Simulation summary

We ran r2SCAN on a V_Te⁰ center in NaCl-type strontium monotelluride (calculated in a cell of 32 atoms) and found that its average nearest-neighbor outward relaxation at the defect site is -0.045 Å and its maximum atomic displacement in the host lattice is 0.045 Å.